| crystal | space group | system | method | remark | result |
|---|---|---|---|---|---|
| Zr2IrPd3Si4 | P-4m2 | - | SG4 | - | average DOS within approximately ±0.2 eV of the Fermi level 0.281 states/eV per atom |
| AuAgEu2As2 | P-6m2, no. 187 | +2% uniaxial strain parallel to [1-100] | DFT (PBEsol) | - | average DOS within approximately ±0.2 eV of the Fermi level 1.415 states/eV per atom; spin polarisation near the Fermi level 96.51 %; maximum local spin moment 6.574 μB; E_strained − E_unstrained 2.856 meV atom⁻¹; uniaxial stress σ (positive in tension) 2.093 GPa |
| molybdenum diarsenide (MoAs2) | Cmc2_1, no. 36 | biaxially strained by +2% in the (001) plane, cell otherwise fixed | AM05 | - | average DOS within approximately ±0.2 eV of the Fermi level 0.225 states/eV per atom |
| ZnAu4Hf | C2/m, no. 12 | - | HISS | - | average DOS within approximately ±0.2 eV of the Fermi level 0.230 states/eV per atom |
| Sn2CuPt2MnTi2 | P-4m2, no. 115 | - | rev-vdW-DF2 | - | average DOS within approximately ±0.2 eV of the Fermi level 0.650 states/eV per atom; spin polarisation near the Fermi level -25.07 %; maximum local spin moment 2.225 μB |
| AgAuBr5 | C2/m, no. 12 | - | HSE06+D3(BJ) | doubtful: the k-mesh, or the interpolation on it, may be too coarse | average DOS within approximately ±0.2 eV of the Fermi level 0.068 states/eV per atom |
| Ga3PtY4 | Imm2, no. 44 | - | BLYP | - | average DOS within approximately ±0.2 eV of the Fermi level 0.748 states/eV per atom |
| Au2Co7 | P-31m, no. 162 | - | DFT (LDA) | - | average DOS within approximately ±0.2 eV of the Fermi level 0.973 states/eV per atom; spin polarisation near the Fermi level -67.44 %; maximum local spin moment 1.643 μB |
| WPbF6 | R-3, no. 148 | - | DFT (r2SCAN) | - | average DOS within approximately ±0.2 eV of the Fermi level 1.827 states/eV per atom |
| Co8WNb | P4/m, no. 83 | - | DFT (PBEsol) | - | average DOS within approximately ±0.2 eV of the Fermi level 1.329 states/eV per atom; spin polarisation near the Fermi level -23.95 %; maximum local spin moment 0.971 μB |
| A15 Mo3Al | Pm-3n | +2% uniaxial strain along [111] | DFT (LDA) | - | average DOS within approximately ±0.2 eV of the Fermi level 0.467 states/eV per atom; E_strained − E_unstrained 5.242 meV atom⁻¹; uniaxial stress σ (positive in tension) 5.550 GPa |
| AgTa2 | Fmmm, no. 69 | lattice parameters set to Ta2Zn values | WC | - | average DOS within approximately ±0.2 eV of the Fermi level 0.680 states/eV per atom; average Fermi velocity 4.725 10⁵ m/s |